Calculated properties

We ran r²SCAN on HSE06 geometries on a Sn_Ga-V_Ga pair in GaN (gallium nitride) (charge 0, spin 1, about Cs symmetry, nucleus: Ga with 4 N at 1.88 to 1.97 Å, 3.86 Å from the atom with the most spin) (remark: the isotropic part lacks core polarization; in a test radical the isotropic part was over 25% off the all-electron value) and found that its gallium-69 contact hyperfine constant is -10.1 MHz and its ⁶⁹Ga anisotropic hyperfine parameter b (A∥ = a + 2b) is 0.16 MHz. When a c-HfO2 (111) slab in vacuum (Fm-3m, 5 cation layers) (with 1 HF taken up on each face per 44 Å² cell) is calculated with r²SCAN on r²SCAN+rVV10 geometries (remark: not checked against measurements), the relative energy of the parent bulk polymorph, referenced to bulk monoclinic P21/c is 233.2 meV per cation.